When Pd₃Pt₃Ag₂ (C2/m) is calculated with r²SCAN+D3(BJ)-ATM (remark: doubtful), the energy of mixing from Pd3Ag and Pt3Ag in the Cmmm structure is -10.22 meV/atom.